Calculations on the reaction [C4H9S]* + Hf(NMe2)4 → NMe2* + [C4H9S]Hf(NMe2)3 (Hf(NMe2)4 = tetrakis(dimethylamido)hafnium) at a full inhibitor layer of butanethiol (bound by BuSH + OH* → C4H9S* + H2O; 3.1 per nm²) on amorphous Ta$_2$O$_5$ with 4.7 OH/nm² (A = 1.27 nm², P = 10 Pa) with transition-state theory on r2SCAN+rVV10 (remark: not checked against measurements; no saddle was found; one patch of a glass that a learned potential made; the adsorbed product is only the whole precursor, with a bridging ligand; the products lie above the transition state; the slab has a lower form; with estimated vibrations) yield a log10 of the net rate per site in s⁻¹, ignoring competing reactions (150 °C) of 4.1, a log10 of the net rate per site in s⁻¹, ignoring competing reactions (250 °C) of 4.0 and a log10 of the net rate per site in s⁻¹, ignoring competing reactions (350 °C) of 3.9.

With transition-state theory on r2SCAN+rVV10, we obtain for the reaction BuCN → C5H8N* + H* (by C-H scission; BuCN = pentanenitrile) on bare W(110) (1.13 nm² cell, gas at 10 Pa) (remark: this method missed its lab check on sticking probabilities; assumes that the H is carried off) a log10 of the net rate per site in s⁻¹, ignoring competing reactions (150 °C) of 4.3, a log10 of the net rate per site in s⁻¹, ignoring competing reactions (250 °C) of 4.4, a log10 of the net rate per site in s⁻¹, ignoring competing reactions (350 °C) of 4.4 and a log10 of the net rate per site in s⁻¹, ignoring competing reactions (450 °C) of 4.3.

With transition-state theory on r2SCAN+rVV10, we obtain for the reaction [C4H7O2]* + Ru(EtCp)2 → EtCp* + [C4H7O2]Ru(EtCp) (Ru(EtCp)2 = bis(ethylcyclopentadienyl)ruthenium) at a full inhibitor layer of butanoic acid (bound by nPrCOOH + OH* → C4H7O2* + H2O; 3.4 per nm²) on amorphous SiO$_2$ with 4.1 OH/nm² (A = 1.45 nm², P = 10 Pa) (remark: not checked against measurements; a higher saddle may lie on the way; from a constrained structure, not a true saddle; one patch of a glass that a learned potential made; the by-product is still bonded; the separated products may be too high; the slab has a lower form; with estimated vibrations) a log10 of the net rate per site in s⁻¹, ignoring competing reactions (150 °C) of -42.9, a log10 of the net rate per site in s⁻¹, ignoring competing reactions (250 °C) of -35.4 and a log10 of the net rate per site in s⁻¹, ignoring competing reactions (350 °C) of -30.2.

With transition-state theory on optB88-vdW//r2SCAN+rVV10, we obtain for the reaction Hf(NMe2)4 → C8H23HfN4* + H* (by C-H scission; Hf(NMe2)4 = tetrakis(dimethylamido)hafnium) at a full inhibitor layer of 2,2,6,6-tetramethyl-3,5-heptanedione (enol) (bound by Hthd → C11H19O2* + ½ H2; 1.9 per nm²), less one molecule per cell, on clean (0001) surface of ruthenium (A = 1.57 nm², P = 10 Pa) (remark: not checked against measurements; assumes that the H is carried off; with estimated vibrations) a log10 of the net rate per site in s⁻¹, ignoring competing reactions (150 °C) of 4.1, a log10 of the net rate per site in s⁻¹, ignoring competing reactions (250 °C) of 3.4 and a log10 of the net rate per site in s⁻¹, ignoring competing reactions (350 °C) of 1.9.

Calculations on the reaction N-H* + HfCl4 → N-HfCl3* + HCl at a full inhibitor layer of benzenethiol (bound by PhSH + NH2* → C6H5S* + NH3; 3.4 per nm²) on a-Si$_3$N$_4$ slab terminated by NH$_2$ (4.3 nm⁻²) and NH (4.3 nm⁻²) (A = 1.16 nm², P = 10 Pa) with transition-state theory on HSE06-D3(BJ)//r2SCAN+rVV10 (remark: not checked against measurements; its edge-sharing tetrahedra may be unusually reactive; one patch of a glass that a learned potential made; the slab has a lower form; with estimated vibrations) yield a log10 of the net rate per site in s⁻¹, ignoring competing reactions (150 °C) of -15.1, a log10 of the net rate per site in s⁻¹, ignoring competing reactions (250 °C) of -12.6 and a log10 of the net rate per site in s⁻¹, ignoring competing reactions (350 °C) of -10.9.

Calculations on the reaction Et2S2 → C2H5S* + C2H5S* (Et2S2 = diethyl disulfide) on clean (111) surface of copper (A = 0.88 nm², P = 10 Pa) with transition-state theory on rev-vdW-DF2//r2SCAN+rVV10 (remark: this method missed its lab check on sticking probabilities; crowded by its periodic images) yield a log10 of the net rate per site in s⁻¹, ignoring competing reactions (150 °C) of 4.4, a log10 of the net rate per site in s⁻¹, ignoring competing reactions (250 °C) of 4.3, a log10 of the net rate per site in s⁻¹, ignoring competing reactions (350 °C) of 4.3 and a log10 of the net rate per site in s⁻¹, ignoring competing reactions (450 °C) of 3.1.

Calculations on the reaction PH3 → PH2* + H* (with the H going to the surface's O) on amorphous HfO$_2$ with 6.7 OH/nm² (A = 1.19 nm², P = 10 Pa) with transition-state theory on HSE06-D3(BJ)//r2SCAN+rVV10 (remark: r2SCAN+rVV10 missed its lab check on sticking probabilities; one patch of a glass that a learned potential made; other bonds change too; the product can fall back, so it assumes a further step that takes 1 s) yield a log10 of the net rate per site in s⁻¹, ignoring competing reactions (150 °C) of -11.0, a log10 of the net rate per site in s⁻¹, ignoring competing reactions (250 °C) of -11.2, a log10 of the net rate per site in s⁻¹, ignoring competing reactions (350 °C) of -11.3 and a log10 of the net rate per site in s⁻¹, ignoring competing reactions (450 °C) of -11.3.

Calculations on the reaction Hhfac → hfac* + H* (by O-H scission, with the H going to the surface's N; Hhfac = hexafluoroacetylacetone (enol)) on bare TiN(100) surface (A = 1.16 nm², P = 10 Pa) with transition-state theory on rev-vdW-DF2//r2SCAN+rVV10 (remark: this method missed its lab check on sticking probabilities; the product can fall back, so it assumes a further step that takes 1 s) yield a log10 of the net rate per site in s⁻¹, ignoring competing reactions (150 °C) of -6.0, a log10 of the net rate per site in s⁻¹, ignoring competing reactions (250 °C) of -5.0, a log10 of the net rate per site in s⁻¹, ignoring competing reactions (350 °C) of -4.3 and a log10 of the net rate per site in s⁻¹, ignoring competing reactions (450 °C) of -3.9.

Calculations on the reaction Ru(tmm)(CO)3 → Ru(tmm)(CO)2* + CO (Ru(tmm)(CO)3 = tricarbonyl(trimethylenemethane)ruthenium) at a full inhibitor layer of bis(dimethylamino)dimethylsilane (bound by SiMe2(NMe2)2 + H* → SiC4H12N* + C2H7N; 2.3 per nm²), less one molecule per cell, on hydroxylated monoclinic ZrO2(-111), with 4.5 bridging OH per nm² (1.33 nm² cell, gas at 10 Pa) with transition-state theory on ωB97M-V//r2SCAN+rVV10 (remark: not checked against measurements; an unconfirmed saddle; with estimated vibrations) yield a log10 of the net rate per site in s⁻¹, ignoring competing reactions (150 °C) of -6.2, a log10 of the net rate per site in s⁻¹, ignoring competing reactions (250 °C) of -5.0 and a log10 of the net rate per site in s⁻¹, ignoring competing reactions (350 °C) of -4.2.

Calculations on the reaction Mo(CO)6 → Mo(CO)5* + CO* at a full inhibitor layer of HCOOH (bound by HCOOH → CHO2* + ½ H2; 7.2 per nm²), less one molecule per cell, on clean (110) surface of molybdenum (A = 1.54 nm², P = 10 Pa) with transition-state theory on rev-vdW-DF2//r2SCAN+rVV10 (remark: not checked against measurements; from a constrained structure, not a true saddle; the inhibitors move aside, over an unknown barrier; the top may be a constrained point on the way into the layer; with estimated vibrations) yield a log10 of the net rate per site in s⁻¹, ignoring competing reactions (150 °C) of -17.1, a log10 of the net rate per site in s⁻¹, ignoring competing reactions (250 °C) of -14.3 and a log10 of the net rate per site in s⁻¹, ignoring competing reactions (350 °C) of -12.3.

With transition-state theory on optB88-vdW//r2SCAN+rVV10, we obtain for the reaction O-[C4H13NSi]* + MoO2Cl2 → O-MoOCl2(O[C4H13NSi])* at a full inhibitor layer of bis(dimethylamino)dimethylsilane (bound by SiMe2(NMe2)2 + 2 H* → SiC4H13N* + C2H7N; 2.0 per nm²), less one molecule per cell, on a-WO$_3$ with 4.1 OH/nm² (W native oxide model) (A = 1.46 nm², P = 10 Pa) (remark: not checked against measurements; one patch of a glass that a learned potential made; the product can fall back, so it assumes a further step that takes 1 s; with estimated vibrations) a log10 of the net rate per site in s⁻¹, ignoring competing reactions (250 °C) of -11.7, a log10 of the net rate per site in s⁻¹, ignoring competing reactions (400 °C) of -12.2 and a log10 of the net rate per site in s⁻¹, ignoring competing reactions (550 °C) of -12.5.

With transition-state theory on HSE06-D3(BJ)//r2SCAN+rVV10, we obtain for the reaction WOCl4 → WOCl3* + Cl* (with one of the surface's O pulled off it and onto the W in the product's settled form) on amorphous Al$_2$O$_3$ with 7.2 OH/nm² (A = 1.11 nm², P = 10 Pa) (remark: r2SCAN+rVV10 missed its lab check on sticking probabilities; a higher saddle may lie on the way; includes a surface proton's move; one patch of a glass that a learned potential made; other bonds change too; the product can fall back, so it assumes a further step that takes 1 s; the slab has a lower form; with estimated vibrations) a log10 of the net rate per site in s⁻¹, ignoring competing reactions (150 °C) of 4.1, a log10 of the net rate per site in s⁻¹, ignoring competing reactions (250 °C) of 4.0, a log10 of the net rate per site in s⁻¹, ignoring competing reactions (350 °C) of 3.7 and a log10 of the net rate per site in s⁻¹, ignoring competing reactions (450 °C) of 1.9.